ScTi3Bi2P2 in P-6m2, ordered, space group P3m1, 28% unlike pairs by PET-OMAD-S (machine-learned potential) (remark: doubtful: a label or description may not fit the structure that was computed) -> configurational energy relative to the ordered P3m1 structure containing 24% unlike pairs 0.251 meV/atom